Calculated properties

beta-Si3N4, Au(Si) defect by HSE06 hybrid DFT -> E(2-/3-) - E_VBM 3.37 eV, E_CBM - E(2-/3-) 2.40 eV
rhombohedral Hf8C4N (R-3m, no. 166) by r2SCAN meta-GGA -> formation energy -1.0 eV per atom
rhombohedral AcNpN3 (R-3c, no. 167), pair of Ac_Np and Np_Ac antisite defects, charge: 0 by r2SCAN meta-GGA -> formation energy of a pair of neighbouring anti-site defects 5.21 eV
BiAlO3 (R-3) by r2SCAN+rVV10 -> formation energy -2.3 eV per atom
triclinic AgZn3GaS5 (P1, no. 1), Al(Zn) defect, Wyckoff position 1a at (0.5, 0.34, 1.0), chemical potentials most favourable to the defect by r2SCAN with HSE06 band edges -> defect formation energy at mid-gap 0.16 eV
tetragonal Sr2SnO4 (P4_2/ncm, no. 138), (110) facet, O-terminated, with Sr beneath, from the bulk band edges by HSE06 hybrid DFT -> ionisation energy 5.7 eV
tetragonal Sc2Mg2PdPt2Zn (P-4m2, no. 115), (001) facet, PtZn-terminated, with ScMg beneath and, on the other side, ScMg-terminated, with PdPt beneath by r2SCAN meta-GGA -> average surface energy 1.44 J m⁻², mean tensile surface stress averaged over in-plane directions 0.9 N/m
Ga0.65In0.35TaO4 (P2/c, no. 13), disordered solid solution by r2SCAN meta-GGA -> formation energy -2.7 eV per atom
Th7Ir3 (P63mc), (10-10) surface, ending in Th over 2 Th by r2SCAN meta-GGA -> E_surf 1.2 J m⁻²
orthorhombic Ta2C (Pnma, no. 62), (101) facet, Ta-terminated, with Ta and Ta beneath by r2SCAN meta-GGA -> vacuum work function 3.9 eV
Ca2HfZrO6 (P21/c), Zr vacancy, in the growth that favours it most by r2SCAN with HSE06 band edges -> defect formation energy of the +4 charge state for EF at the valence band edge 1.29 eV, defect formation energy of the +3 charge state for EF at the valence band edge 3.09 eV, defect formation energy of the +1 charge state for EF at the valence band edge 5.62 eV, defect formation energy of the 0 charge state for EF at the valence band edge 7.11 eV, defect formation energy of the -1 charge state for EF at the valence band edge 9.23 eV, defect formation energy of the -2 charge state for EF at the valence band edge 11.19 eV
rhombohedral Al4C3, Va(C)^{×} defect, C-rich growth conditions, 6c site at fractional coordinates (0, 0, 0.22) by r2SCAN meta-GGA -> change in net magnetic moment 0.0 μB
orthorhombic Ho6Co2Al (Immm, no. 71), (100) facet, Ho-terminated, with Ho and Ho2Co2Al beneath by r2SCAN meta-GGA -> E_surf 1.2 J m⁻²
alpha-HfW2O8, N(O) defect, site multiplicity 12, Wyckoff letter b, coordinates 0.04, 0.81, 0.82 by r2SCAN with HSE06 band edges -> E(3+/2+) - E_VBM 1.98 eV, E_CBM - E(3+/2+) 3.46 eV, E(0/-) - E_VBM 2.13 eV, E_CBM - E(0/-) 3.31 eV
orthorhombic Cd2SiAs4 (Pnma, no. 62), Va(Si) defect, in the growth environment that most promotes this defect by r2SCAN with HSE06 band edges (remark: further charges may be stable) -> defect formation energy of the +2 charge state for EF at the valence band edge 2.00 eV, defect formation energy of the +1 charge state for EF at the valence band edge 1.56 eV, defect formation energy of the 0 charge state for EF at the valence band edge 1.57 eV, defect formation energy of the -2 charge state for EF at the valence band edge 2.07 eV
Ta2V2C3 (C2/m) by r2SCAN meta-GGA -> mean atomic volume 11 Å³/atom
triclinic Sr(H2SO4)(HSO4)2 (P-1, no. 2) by r2SCAN+rVV10 -> monolayer thickness between outermost atomic centers 10.76 Å, interlayer distance in the bulk crystal 9.82 Å, closest atomic contact between neighboring layers 1.62 Å
KPt2S3 (R-3m), Cl on S's site by r2SCAN with HSE06 band edges -> unpaired electron number in the q = +1 state 0.00, unpaired electron number in the q = 0 state 1, unpaired electron number in the q = -1 state 0.00
WZ InP, (10-10) facet, InP-terminated, with InP beneath, from the bulk band edges by r2SCAN+rVV10 -> ionisation energy 5.3 eV [experiment: InP (phase not stated): ionisation energy 5.69 eV (photothreshold)]
monoclinic C4H4BrN2NaO3 (C2/c, no. 15), Va(O) defect, crystallographic site 8f, atomic coordinates (0.15, 0.12, 0.37) by DD-RSH-CAM -> E(+/0) - E_VBM 1.35 eV, E_CBM - E(+/0) 5.42 eV, E(0/-) - E_VBM 5.63 eV, E_CBM - E(0/-) 1.15 eV
BiO2 (C2/c), Bi vacancy by HSE06 hybrid DFT -> E(3+/2+) - E_VBM 1.06 eV, E_CBM - E(3+/2+) 1.28 eV
Ti6Ni16Si7 (Fm-3m), dilute B solute on Si's site by r2SCAN meta-GGA -> ΔH_soln (at solute saturation) 0.56 eV, misfit volume ΔV -7.6 Å³ per solute atom
413 MAX phase AlTi4N3, (10-11) facet, Ti-terminated, with TiN beneath by r2SCAN meta-GGA -> vacuum work function 3.9 eV
tetragonal ordered BeTe0.5Se0.5 (I-42d, no. 122), Se(i) defect by r2SCAN with HSE06 band edges -> E_ZPL (electron capture, initial charge +2) 2.50 eV, structural relaxation energy after a defect of charge +2 captures an electron 0.78 eV, PL peak position for radiative electron capture by the +2 charge state 1.72 eV, emission FWHM at room temperature for electron capture in charge state +2 0.49 eV
tetragonal DyCr2Si2 (I4/mmm, no. 139), (103) facet, Cr-terminated, with Si beneath by r2SCAN meta-GGA -> E_surf 1.6 J m⁻²
rhombohedral ordered Mg0.2Cd0.8Te (R3m, no. 160), H(i) defect, in the growth environment that most promotes this defect by r2SCAN+rVV10 with HSE06 band edges -> defect formation energy at mid-gap 1.92 eV
Sm2SCl4 (C2/c), (110) surface, ending in Cl over SmCl2 by r2SCAN meta-GGA -> Δz of surface Cl (positive away from the slab center) -0.15 Å
monoclinic BaSb2B4O12 (C2/c, no. 15), Va(O)^{×} defect, Wyckoff site 8f, x = 0.19, y = 0.18, z = 0.15, O-rich chemical potential by r2SCAN meta-GGA -> defect formation energy 3.6 eV
Ba3P2 (I-42d), (001) surface, ending in 2 Ba over 2 P by r2SCAN+rVV10 -> E_surf 0.6 J m⁻²
monoclinic CaSi(PO4)2 (C2/m, no. 12), (001) facet, terminated by half a plane of Ca, with O beneath, from the bulk band edges by r2SCAN meta-GGA -> ionisation energy 5.1 eV
trigonal ordered Ge0.25Si0.75O2 (P3_221, no. 154), Cl(O) defect, 6c (0.06, 0.85, 0.56) by r2SCAN with HSE06 band edges -> zero-phonon transition energy for hole capture by the q = 0 defect 4.28 eV, Franck–Condon relaxation energy on hole trapping by the 0 charge state 2.39 eV, mean phonon energy ħω for hole capture at q = 0 48 meV, classical activation energy for non-radiative capture of a hole by the defect with charge 0 0.37 eV, free-to-bound emission peak (radiative hole capture, initial q = 0) 1.89 eV, spectral width of the emission at room temperature (h⁺ capture, initial q = 0) 0.93 eV
Ba0.2Sr1.8CuO3 (Immm, no. 71), disordered solid solution by r2SCAN meta-GGA -> formation energy -2.3 eV per atom